Task: estimate the r²SCAN+rVV10 result for a surface Ta atom (bonded to 5 N, and to Cl and Ta of the adsorbate; 0.5 Å below the adsorbate-free surface's top heavy atom; one of 2 alike) beside intact adsorbed TaCl5 on distorted cubic TaN(100) without adsorbates (coverage 0.65 per nm²) (remark: the thin slab distorts; the surface is metastable, as it has a lower form).
Answer: shortest Ta–N bond 2.22 Å, longest Ta–N bond length 2.34 Å, surface–adsorbate Ta–Cl bond length 2.44 Å and distance from Ta to the bonded Ta atom of the adsorbate 2.83 Å